crystal & space group & theory & result & experimental value \\
\hline
HfCuSn & F-43m & DFT-LDA & softest optical mode frequency at q = 0 (negative if unstable) 167.5 1/cm & - \\
TiO$_2$ & Pmmn, no. 59 & r2SCAN meta-GGA & softest optical mode frequency at q = 0 (negative if unstable) 97.32 1/cm; mean electronic dielectric constant ε$_∞$ 5.256; n$_∞$ (orientational average) 2.292 & TiO2 (anatase, I41/amd): refractive index = 2.6 (at 589 nm, single value); TiO2 (rutile, P42/mnm): electronic permittivity = 7 (single crystal, direction not clearly stated) \\